First-principles data

- monoclinic Sn$_2$Se$_2$S [Pm]: rVV10 DOS near E$_F$ (about ±0.4 eV) 0.466 states/eV per atom, maximum phonon frequency at Γ (simulation cell) 231.7 cm^-1, mixing enthalpy with respect to R$\bar{3}$m Sn$_2$Se$_3$ and R$\bar{3}$m Sn$_2$S$_3$ 3.711 meV/atom
- cubic VF$_3$ [Pm$\bar{3}$m]: GGA-PBEsol DOS near E$_F$ (about ±0.4 eV) 0.590 states/eV per atom, spin polarization near E$_F$ 99.98 %, maximum site-projected spin moment 1.609 μ_B
- ZrCu2Ge2 [Fmmm]: LDA DOS near E$_F$ (about ±0.4 eV) 0.310 states/eV per atom
- orthorhombic Al$_9$WNbZr [Fmm2]: GGA-PBEsol DOS near E$_F$ (about ±0.4 eV) 0.212 states/eV per atom, polycrystalline shear modulus in the Voigt-Reuss-Hill approximation 104.6 GPa, E$_{VRH}$ 248.1 GPa, Poisson's ratio ν$_H$ in the Hill approximation 0.186, isotropic aggregate V$_P$ 7.112 km s⁻¹, v$_t$ (polycrystal) 4.418 km s⁻¹